According to RPBE, a carbon interstitial defect in palladium monosilicide in Pnma, No. 62 (remark: not checked against measurements; a lower pair with a displaced host atom isn't counted) has a formation energy relative to that of C's most stable site (extreme Pd-rich limit, where a native defect costs no energy) of 0.14 eV and a formation energy relative to that of C's most stable site (chemical potentials midway between their two extremes) of 0.81 eV.

According to rev-vdW-DF2, the reaction chd* → cyclo[CH2CHCHCHCHCH]* + H* on Ir(111) precovered with 1.9 hfac per nm² (1.61 nm² cell, chd: 1,3-cyclohexadiene, hfac: hexafluoroacetylacetonate) (remark: this method missed its lab check on clean surfaces' barriers) has an activation barrier from the adsorbed reactant of 0.45 eV.